Calculated properties

At the r²SCAN+rVV10 level, a (22-1) slab of monoclinic Cs2SnTe4 in C2 (remark: perhaps lowered by a distortion) shows a surface energy of 0.2 J/m².
At the DFT-r2SCAN level, cubic Ac4Si3 in I-43d shows a shear modulus of 26 GPa and a Young's modulus of 66 GPa.
At the DFT-r2SCAN level, cubic Sc3O4 in Pm-3m shows a volume of 11 Å³ per atom.
According to DFT-HSE06, WMoTe4 in P-6m2 (carriers: holes) has a hole mass in HSE06, in the lightest direction of 0.50 mₑ, a hole mass in HSE06, in the heaviest direction of 0.83 mₑ, an assured density-of-states mass of the holes in HSE06 of 0.39 mₑ, a complexity factor of the holes in HSE06 of 0.9, an assured complexity factor of the holes in HSE06 of 0.9 and a least vertical distance from the holes' band to the next, near its edge, in HSE06 of 0.22 eV.
According to DFT-r2SCAN, a (116) slab of tetragonal MgGe3P2 in I-4m2 has a surface energy of 0.8 J/m².
According to DFT-r2SCAN, antiperovskite Sr3SbN has a formation energy of -1.1 eV per atom.
At the DFT-r2SCAN level, LiTa8W4N16 in P4/mmm shows a formation energy of -1.0 eV per atom.
According to DFT-r2SCAN, MnFeGe in I4mm has a volume of 13 Å³ per atom.
At the DFT-r2SCAN level, Sc18CO6N11 in Pmm2 shows a bulk modulus of 203 GPa.
At the DFT-r2SCAN level, ZnBeO2 in I-42d (temperature: 300) shows a lattice thermal conductivity in its best direction at 300 K by the Boltzmann equation in r2SCAN of 28.26 W/(m K), a mean lattice thermal conductivity with one isotope of each element at 300 K by the Boltzmann equation in r2SCAN of 28.23 W/(m K), a share of the heat-carrying phonons' scattering that is by four-phonon collisions at 300 K by the Boltzmann equation in r2SCAN of 4.2 %, a free path beyond which half of the heat is carried at 300 K by the Boltzmann equation in r2SCAN of 156.2 nm, a lattice thermal conductivity along a at 300 K by the Boltzmann equation in r2SCAN of 28.26 W/(m K) and a lattice thermal conductivity along b at 300 K by the Boltzmann equation in r2SCAN of 28.26 W/(m K).
According to DFT-r2SCAN, orthorhombic Ba3GaN3HF in Pnma has a density of 5.30 g/cm³, an energy above competing phases of 86 meV/atom and a cohesive energy of 4.15 eV/atom.
At the HSEsol level, orthorhombic HfGeS4 in Pnma shows an electronic permittivity of 5.10, a lowest optical vibration at Γ of 22 cm⁻¹ and a highest vibration at Γ, with the longitudinal shift of 458 cm⁻¹.
At the r²SCAN+rVV10 level, tetragonal MgSnTe2 in P4/mmm shows a bulk modulus of 49 GPa.
According to DFT-r2SCAN, ScTaB4 in Pbam has a calculated band gap of 0.0 eV.
At the DFT-r2SCAN level, the (12-32) surface of Au3SbS3 in R3c shows a surface energy of 0.4 J/m².
At the Boltzmann equation in r²SCAN+rVV10 level, monoclinic Au2SbAsTe2 in P2_1/c (temperature: 300) shows a mean lattice thermal conductivity at 300 K by the Boltzmann equation in r2SCAN of 2.54 W/(m K), a lattice thermal conductivity in its worst direction at 300 K by the Boltzmann equation in r2SCAN of 1.32 W/(m K), a ratio of the best direction's lattice thermal conductivity to the worst's at 300 K by the Boltzmann equation in r2SCAN of 2.75, a mean width of the phonons, as a share of their frequency, at 300 K by the Boltzmann equation in r2SCAN of 1.09 % and a share of the lattice thermal conductivity that is tunnelling between modes at 300 K by the Boltzmann equation in r2SCAN of 3.42 %.